According to B2GP-PLYP-D3(BJ)//ωB97X-D3(BJ), gaseous ZrCpCl⁻ (quartet, anion of: chloro(cyclopentadienyl)zirconium) (remark: the doublet is spin-contaminated, so the true gap may differ much; a ground state's spin is unsure) has an electronic energy of the doublet relative to the quartet of 0.06 eV.
At the PBEsol level, hexagonal BaCuAs [P63/mmc] (r2SCAN structure) (remark: without dispersion, so weakly bound layers or chains may lie too far apart; it has a gap, or nearly one, in some functional, so may be no metal) shows a product ρλ of resistivity and mean free path (constant mean free path, along a) of 96.2 ×10⁻¹⁶ Ω m², a product ρλ of resistivity and mean free path (constant mean free path, along c) of 202 ×10⁻¹⁶ Ω m² and a product ρλ of resistivity and mean free path (constant mean free path, from the conductivity's mean over directions) of 117 ×10⁻¹⁶ Ω m².
At the transition-state theory on RPBE//r2SCAN+rVV10 level, the reaction AsCl3(g) → AsCl2* + Cl* (dissociative adsorption) at two bonded surface atoms (bare Ge and bare Ge) on otherwise H-saturated Ge(110) (1.36 nm² cell) (remark: r2SCAN+rVV10 missed its lab check on barriers) shows a log10 of the rate of crossing the barrier in s⁻¹ (from the gas at 1 Torr, per free site, 300 °C) of -2.3, a log10 of the rate of crossing the barrier in s⁻¹ (from the gas at 1 Torr, per free site, 400 °C) of -1.8 and a log10 of the rate of crossing the barrier in s⁻¹ (from the gas at 1 Torr, per free site, 500 °C) of -1.3.
According to PBEsol, P on the Ni site at the (101) twin boundary in MnP-type NiSi (one solute atom per 1.01 nm²) (remark: not checked against measurements; the fracture surfaces are metastable) has a Rice-Wang change in the work of separation per solute atom (negative if embrittling) (solute at its most stable site on either fracture surface) of -1.46 eV.
According to r2SCAN+rVV10//rev-vdW-DF2, Al(N(CH3)2)(EtCp) adsorbed on Al/Co-terminated CoAl(110) (remark: the same calculation in rev-vdW-DF2 missed its lab check; the slab's lower magnetic state isn't used) has a formation energy (against Al(s), CH4(g), NH3(g) and H2(g)) of 6.49 eV.
According to ωB97M-V//ωB97X-D3(BJ), gaseous CoOF2 (name: difluorooxocobalt) (remark: not checked against measurements) has a vertical electron affinity of 3.43 eV and an adiabatic electron affinity of 4.44 eV.
At the ωB97X-D3(BJ) level, the vapor-phase ligand metathesis of IrCl(CO)3 with Al(CH3)3 giving Ir(CH3)(CO)3 and Al(CH3)2Cl shows a reaction entropy at 298 K and 1 bar of 14.8 J/(mol K) and a zero-point contribution to the reaction enthalpy of 3.4 kJ/mol.
According to RPBE//rev-vdW-DF2, cyclopentadienyl formation on Ir(211) via cyclo[CH(O)CHCHCHCH]* → C5H5* + O* (remark: not checked against measurements) has a reaction energy (each species adsorbed separately) of -0.90 eV.
According to LAK on r2SCAN geometries, an H atom (neighbours Zn at 1.68 Å (which has 4 O), Zn at 1.99 Å (4 O); nearest O at 2.35 and 2.55 Å) at interstitial H (charge 0; as H on metal; nearest metals Zn at 1.7 Å, Zn at 2.0 Å, Zn at 2.5 Å, In at 2.6 Å and Zn at 3.0 Å) in amorphous In-Ga-Zn oxide (In:Ga:Zn = 5:1:6) (remark: a learned potential made the glass; the structure isn't a minimum in HSE06; this form is never the stable one in HSE06) has an isotropic ¹H hyperfine coupling of 599 MHz, a principal ¹H hyperfine value (smallest in size) of 597 MHz, a principal ¹H hyperfine value (middle in size) of 599 MHz and a principal ¹H hyperfine value (largest in size) of 600 MHz.
At the ωB97M-V/SMD//B3LYP-D4 level, the second transition state in the aqueous cleavage of the Ge-Cl bond of Ge(OH)3-Cl by H3PO4 (3 further explicit waters, etchant at 1 mol/L, associative path; at this point: H transfer) shows a Ge-Cl Wiberg bond order (bond to the leaving group) of 0.56, an intrinsic atomic orbital charge on the central Ge of 1.64 e and an intrinsic atomic orbital charge on the leaving Cl of -0.51 e.
According to r2SCAN, LiB [P63/mmc] (remark: not checked against measurements; the lattice has imaginary phonons at 295 K in one or more functionals) has a share of the Fermi surface area (open sheets) of 66 % and a share of the Fermi surface area (closed hole pockets) of 34 %.
At the PBE0-D3(BJ)//ωB97X-D3(BJ) level, gaseous MoCl4 (name: molybdenum tetrachloride) (remark: not checked against measurements) shows a vertical ionization energy of 8.98 eV, an adiabatic ionization energy of 8.80 eV, a vertical electron affinity of 1.91 eV, an adiabatic electron affinity of 2.69 eV and an anion vertical detachment energy of 3.34 eV.
According to LDA, wurtzite AlN co-doped with Zn (16.7% of cation sites) and Zr (16.7% of cation sites) ((0001) film at -1% biaxial strain, one quasi-random Al32Zn8Zr8N48 cell) (remark: the same calculation in r2SCAN+rVV10 missed its lab check) has an electromechanical coupling kt² of 10.5 %.
At the RPBE//rev-vdW-DF2 level, the elementary step HCOOH* → HCO* + OH* over Ru(0001) in the presence of 9.8 preadsorbed CO species per nm² (1.02 nm² cell) (remark: not checked against measurements) shows a reaction energy (each species adsorbed separately) of 0.55 eV.
At the r2SCAN+rVV10 level, a gain peak (mostly the rock of CH3 bonded to C) in the infrared difference spectrum (after less before, reacting groups only, field normal to the surface, 20 cm-1 line width) of the step N-H* + Hf(NEtMe)4 → N-Hf(NEtMe)3* + HNEtMe on α-cristobalite SiO2(101) surface with 4.9 NH2/nm² (1.6 nm² cell) (remark: not checked against measurements; one of several forms of this termination; the product may have lower forms) shows an infrared intensity gained (per cell, as that of one line of the same height) of 13 km/mol.
According to PBE0-D3(BJ) on r2SCAN+rVV10 geometries, the reaction Si-H + HBr → Si-Br + H2 of one molecule with one Si-H bond in hydrogenated amorphous silicon carbonitride (SiCN:H) with 39% H (modelled as Si36N22C28H54) (at one 1.49 Å bond picked as typical, with the attacked Si bonded to 2 H and 2 C, and the leaving H to 1 Si) (remark: the glass is a bond-switching model) has a calculated gap of the cell at Γ (before the molecule comes) of 5.46 eV, a calculated gap of the cell at Γ (with the molecule beside it, before it reacts) of 5.42 eV, a calculated gap of the cell at Γ (at the transition state) of 3.86 eV and a calculated gap of the cell at Γ (in the product) of 5.46 eV.
According to PBEsol on HSE06 geometries, a nearest-neighbor Al(Si)–Zn(Si) pair in diamond cubic silicon (charge 0, spin 1/2, about Cs symmetry, nucleus: Al with 3 Si at 2.40 to 2.41 Å and 1 Zn at 2.88 Å, part of the defect, 4.02 Å from the atom with the most spin) (remark: the cell is far too small for this state; the isotropic part lacks core polarization) has an isotropic ²⁷Al hyperfine coupling a of -1.92 MHz and an axial ²⁷Al hyperfine coupling b (A∥ = a + 2b) of 2.33 MHz.
According to PBEsol, Cd-doped m-Hf0.5Zr0.5O2 (P21/c), 6.25 cat% Cd, with 3.12% compensating O vacancies (stress-free, one quasi-random Hf15Zr15Cd2O62 cell) (remark: not checked against measurements) has a mean optical permittivity of 5.07.
At the ωB97M-V//ωB97X-D3(BJ) level, the dissociative attachment of a free electron to ReOF3 (gas phase, products ReOF2⁻ and F) (remark: not checked against measurements; a ground state's spin is unsure) shows a thermochemical threshold energy at 0 K of 2.36 eV.
According to B3LYP-D4/C-PCM with no outer waters, [Mn(OH)3(H2O)3](aq) (octahedral, quintet) has a highest harmonic wavenumber of 3839 cm-1.
At the HISS + transition-state theory with r2SCAN prefactors level, V_O defect in amorphous In-Ga oxide, In/Ga = 1/1 (remark: a learned potential made the glass; not checked against measurements) shows a standard deviation over samples of the activation energy of the defect's diffusivity (charge +2, 100 to 400 °C) of 0.32 eV.
At the HSE06 level, the point defect Rh(Hf) in monoclinic hafnium oxide [P21/c] (net spin 1 μB at charge 0 and 0 μB at charge -1) (remark: such energies were too low in their lab check) shows a vertical emission energy if radiative (electron capture at charge 0) of 3.09 eV and a vertical photoionization energy (electron release from charge -1) of 4.72 eV.
At the r2SCAN+rVV10 level, SiMe2Cl2 adsorbed on bare α-Al2O3(0001) (coverage 0.73 per nm², intact) (remark: at best metastable, as a reacted form is lower in r2SCAN+rVV10) shows a shortest bond from adsorbate Cl to surface Al of 2.38 Å, a largest change in Si-Cl bond length on adsorption of 0.091 Å and a largest change in Si-C bond length on adsorption of -0.015 Å.
At the rev-vdW-DF2//r2SCAN+rVV10 level, the reaction MoO2Cl2 → MoO2Cl2* (between the inhibitors) at a full inhibitor layer of butyltrihydroxysilane (bound by Si(nBu)(OH)3 → SiC4H11O3* + ½ H2; 5.6 per nm²), less one molecule per cell, on TiN (100), bare (1.78 nm² cell) (remark: not checked against measurements) shows a reaction energy (from the separated reactants to the adsorbed products) of -1.03 eV.